Computed values

When interstitial K (K$_{i}$) in HfO$_4$Zr [Cmmm] is calculated with r2SCAN (remark: the spin is unsure; a lower state may be missing), the number of unpaired spins in charge state +1 is 0.0 and the number of unpaired spins in charge state 0 is 1.
We ran HSE06 ΔSCF on HSE06+D3(BJ) geometries on a Se atom (bonded to 1 O at 1.72 Å and 3 W at 2.49 to 2.54 Å; 1.7 Å from the defect's centre; 1.4 Å into the monolayer WSe2 from the interface) at an O dangling bond (backed by one Hf) (charge +1; 0.3 Å into the amorphous HfO2 from the interface) in a stack of amorphous HfO$_2$ film on a monolayer of WSe$_2$ (remark: atoms' shifts narrowly missed their lab check; one small model of the interface; includes a wider rearrangement of the stack; atoms move off their sites) and found that its ΔBE (Se 3d, same atom, with defect minus without) is 2.22 eV.